1. hcp lutetium (10-10): PBE γ<sub>surf</sub> 1.1 J/m²
2. CaAlSnH (space group P3m1), (0001) surface, another cut: r²SCAN+rVV10 γ<sub>surf</sub> 0.9 J/m²
3. MnV (1 0 0) (space group Pm-3m, no. 221): r2SCAN γ<sub>surf</sub> 2.2 J/m²
4. BiTlCl<sub>6</sub> (1 1 -2) (space group C2, no. 5): vdW-DF3-opt2 γ<sub>surf</sub> 0.2 J/m²
5. NiTi<sub>5</sub>Sb<sub>2</sub> (1 1 0) (space group I4/mcm, no. 140): r2SCAN γ<sub>surf</sub> 1.4 J/m²
6. NaCl-type lutetium monosulfide (1 0 0): PBE γ<sub>surf</sub> 0.5 J/m²
7. Heusler Pd<sub>2</sub>MgSb (1 1 1): r2SCAN γ<sub>surf</sub> 1.0 J/m²
8. RuRa<sub>2</sub>H<sub>6</sub> (1 1 0) (space group Fm-3m, no. 225): r²SCAN+rVV10 γ<sub>surf</sub> 0.7 J/m²
9. BaRh2B2 (space group Fddd), (111) surface: r2SCAN γ<sub>surf</sub> 0.8 J/m²
10. YMgGa (space group P-62m), (20-21) surface: PBE γ<sub>surf</sub> 1.2 J/m²
11. Nb<sub>3</sub>Sn<sub>2</sub>S<sub>6</sub> (0001) (space group P-62m, no. 189), another cut: r2SCAN γ<sub>surf</sub> 0.3 J/m²
12. Sn<sub>3</sub>PdBa (1 0 1) (space group I4mm, no. 107): r²SCAN+rVV10 γ<sub>surf</sub> 0.9 J/m²
13. Al<sub>6</sub>ZnBeAs<sub>8</sub> (2 1 0) (space group F-43m, no. 216): r2SCAN γ<sub>surf</sub> 0.8 J/m²
14. RhReZr<sub>2</sub> (1 1 1) (space group Fm-3m, no. 225): r²SCAN+rVV10 γ<sub>surf</sub> 2.7 J/m²
15. Al<sub>3</sub>BPN<sub>3</sub> (0001) (space group P3m1, no. 156): r2SCAN (remark: may be polar) γ<sub>surf</sub> 2.7 J/m²
16. Zr<sub>2</sub>Hf (3 1 3) (space group C2/m, no. 12): r2SCAN γ<sub>surf</sub> 1.9 J/m²
17. NaCl-type lanthanum antimonide (1 0 0): r2SCAN γ<sub>surf</sub> 0.5 J/m²
18. PbTe<sub>3</sub> (0 0 1) (space group I4/mcm, no. 140): r²SCAN+rVV10 γ<sub>surf</sub> 0.2 J/m²
19. Ni<sub>4</sub>CaCsAs<sub>4</sub> (0 0 1) (space group P4/mmm, no. 123), no spin: PBE γ<sub>surf</sub> 0.2 J/m²
20. κ-AlCo<sub>3</sub>C (1 0 0): r2SCAN γ<sub>surf</sub> 2.0 J/m²
21. Sn<sub>4</sub>PtCs (0 0 1) (space group I4/mcm, no. 140), another cut: PBE γ<sub>surf</sub> 0.2 J/m²
22. BaPd2Ge2 (space group I4/mmm), (101) surface: r2SCAN γ<sub>surf</sub> 0.8 J/m²
23. NbOCl<sub>3</sub> (niobium oxytrichloride) (space group P-42<sub>1</sub>m, no. 113), (1 1 0) slab: r²SCAN+rVV10 γ<sub>surf</sub> 0.1 J/m²
24. PtSi<sub>51</sub> (-1 1 1) (space group P1, no. 1): r2SCAN γ<sub>surf</sub> 1.6 J/m²
25. CuSe (copper(II) selenide) (space group P-6m2, no. 187), (0001) slab: r2SCAN γ<sub>surf</sub> 0.3 J/m²
26. Ni<sub>4</sub>YSr (1 0 0) (space group F-43m, no. 216), another cut: r2SCAN γ<sub>surf</sub> 1.2 J/m²
27. L12 Pt<sub>3</sub>Hf (1 1 1) (space group Pm-3m, no. 221): r2SCAN γ<sub>surf</sub> 1.9 J/m²
28. AlYSi (1 3 0) (space group Cmcm, no. 63): r2SCAN γ<sub>surf</sub> 1.1 J/m²
29. TaO<sub>2</sub>F (tantalum dioxyfluoride) (space group P4/mmm, no. 123), (0 0 1) slab: r²SCAN+rVV10 γ<sub>surf</sub> 0.7 J/m²
30. AgO (silver(II) oxide) (space group Fm-3m, no. 225), (1 1 1) slab: r2SCAN γ<sub>surf</sub> 0.3 J/m²
31. Ca2RhSi3 (space group P6/mmm), (10-11) surface: r2SCAN γ<sub>surf</sub> 1.1 J/m²
32. PtIrCl8 (space group C222), (001) surface: r²SCAN+rVV10 γ<sub>surf</sub> 0.1 J/m²